DFT results

With r2SCAN, we obtain for Ca3Mg2Ga4 (C2/m) a resistivity × MFP, worst axis of 32.8 ×10⁻¹⁶ Ω m². Calculations on Cu4HfTe4 (I-42m) with r²SCAN+rVV10 yield a B0 of 60 GPa. With r2SCAN, we obtain for silver magnesium fluoride (Ag₃MgF₇) (No. 12) a minimum magnesium–fluorine bond distance d_min of 1.98 angstrom and a minimum silver–fluorine bond distance d_min of 2.08 angstrom. With r²SCAN+rVV10, we obtain for mercury titanium vanadium sulfide (Hg₂TiV₂S₆) (No. 12) a calculated VBM–CBM gap of 0.00 eV.